At the AM05 level, Sn4AuAgNi4Pd2 (space group Immm) (remark: doubtful: it includes the strain energy of another functional's geometry) shows a mixing energy relative to PdNi2AgSn2 and PdNi2AuSn2 in the Cmmm structure of 0.035 meV per atom.